Computed values

formula	symmetry	system	method	remark	result
NbMoSSe₃	P3m1, no. 156	V_S (q = 0) defect, 24-atom host supercell	TPSS	doubtful	density of states within about 0.4 eV of the Fermi energy 0.264 states/eV per atom
Li₂Ga₂SO₃	Pc, no. 7	-	PBEsol	doubtful	hole effective mass (harmonic mean over directions) 3.089 mₑ
Si₂CGe	P4̄m2, no. 115	V_C (q = 0) defect, pure-element reservoirs, 32-atom supercell	PBE	doubtful: it includes the strain energy of another functional's geometry	defect formation energy 0.3 eV
Pd₂SiGe	Pmc2₁, no. 26	-	AM05	doubtful: it includes the strain energy of another functional's geometry	ΔE_mix vs. Pnma PdSi and Pnma PdGe 15.28 meV per atom